DFT results

At the r2SCAN+rVV10 level, polar orthorhombic (Pca21) HfO2 (clamped to the polar phase's (111) plane at -1% biaxial strain, in its own lowest orientation) shows a mean net Bader charge of Hf of 2.73 e and a mean net Bader charge of O of -1.36 e.